| Compound | Space group | Theory | Result |
|---|---|---|---|
| InZn₁₂Cs₇Se₁₆(11̄0) surface | P1 | r²SCAN+rVV10 | E_surf 0.43 J m-2 |
| Li12BiNb3O16 | R3m | HSE | calculated direct band gap 4.28 eV |
| Cu₃La₃As₄ | I4̄3d | r²SCAN+rVV10 | ΔH_f -1.05 eV atom⁻¹ |
| MgZn2In4Al3SnSbN12 | P1 | r²SCAN+rVV10 | ΔH_f -0.55 eV atom⁻¹ |